bare TiN(100) versus hydroxylated monoclinic ZrO2(-111), with 4.5 bridging OH per nm², initial uptake of tetrakis(dimethylamido)zirconium after the inhibitor bis(dimethylamino)dimethylsilane (100 Pa; a layer with a one-molecule gap in each cell wherever it stays), precursor supplied at 10 Pa; transition-state theory on optB88-vdW//r2SCAN+rVV10 (no better than guessing on published processes) (remark: r2SCAN+rVV10 missed its lab check on sticking probabilities; first steps on ideal surfaces, not a film's selectivity; this approach missed its lab check on selectivity; uptake on TiN(100) may be too high); log10 of the uptake rate on TiN(100) over that on ZrO2 (150 °C) 0.0; log10 of the uptake rate on TiN(100) over that on ZrO2 (250 °C) 0.0